Calculated properties

Crystal	System	Theory	Remark	Instantaneous depth of the bombarding particle 1 fs into the trajectory [Å]	Instantaneous depth of the bombarding particle 6 fs into the trajectory [Å]	Instantaneous depth of the bombarding particle 11 fs into the trajectory [Å]	Instantaneous depth of the bombarding particle 16.6 fs into the trajectory [Å]	Instantaneous depth of the bombarding particle 18 fs into the trajectory [Å]	Instantaneous depth of the bombarding particle 30.6 fs into the trajectory [Å]
reconstructed F-terminated a-SiO2 surface	one impact of a neutral 35 eV Ar atom, incident along the normal, aimed at a point 0.1 Å from the highest atom, which is F, on a line that passes 0.10 Å from F 0.8 Å above the top and 1.02 Å from Si 0.4 Å below the top, slab at 0 K, depths below the host's highest atom, negative above it	r²SCAN molecular dynamics	the slab is thin for this impact; one trajectory, not a mean; a learned potential made the glass	-4.06	-3.41	-2.77	-2.13	-2.01	-1.49